Calculated properties

Compound	Space group	System	Theory	Vacuum work function [eV]
GaScTa(100) surface	P4/nmm	slab thickness = 9.7 Å	r2SCAN	3.64